Calculated properties

crystal; system; functional; remark; result
bare Ta(110); "surface Ta atom (bonded to 10 Ta, and to B and Cl of the adsorbate; 0.1 Å above the adsorbate-free surface's top heavy atom; one of 2 alike) beside the adsorbed product of the step BCl3 → BCl2* + Cl*, coverage 0.81 per nm²"; r²SCAN ΔSCF on r²SCAN+rVV10 geometries; "its lab check passed, but had no case like this; the product may have lower forms"; "EB(Ta 4f7/2) (EF = 0, calibrated to one experimental line) 22.13 eV; ΔBE(Ta 4f7/2) vs. the substrate peak 0.56 eV; Ta 4f7/2 CLS in the initial-state approximation, relative to the substrate peak 0.67 eV; Ta 4f7/2 core-level shift from the substrate line (final-state part only) -0.11 eV"
bare cubic TaN(100), distorted; "surface Ta atom (bonded to H and 5 N; 0.6 Å below the adsorbate-free surface's top heavy atom) beside intact adsorbed SiH(NMe2)3, coverage 0.65 per nm²"; r²SCAN ΔSCF on r²SCAN+rVV10 geometries; "its lab check passed, but had no case like this; the thin slab distorts; the surface is metastable, as it has a lower form; the slab is probably too thin, so it may be 0.4 eV off; its calibration, in a metal, may not carry over"; EB(Ta 4f7/2) (EF = 0, calibrated to one experimental line) 23.85 eV